crystal; space group; method; result; experiment
Ti2AlN; P63/mmc; r²SCAN; "mean CLTE (1000 K) 9.2 ppm/°C; mean CLTE (1300 K) 9.3 ppm/°C"; -
scrutinyite (O₂Pb); -; r²SCAN; "mean CLTE (100 K) 2.1 ppm/°C; mean CLTE (200 K) 5.0 ppm/°C; mean CLTE (300 K) 6.7 ppm/°C; mean CLTE (400 K) 7.6 ppm/°C; mean CLTE (500 K) 8.1 ppm/°C; mean CLTE (700 K) 8.6 ppm/°C"; O2Pb (P42/mnm): linear thermal expansion coefficient = 7.9 10⁻⁶/K (298 to 366 K)